[r2SCAN meta-GGA] Pd6In5Ga (Cmmm): mean atomic volume = 17 A^3/atom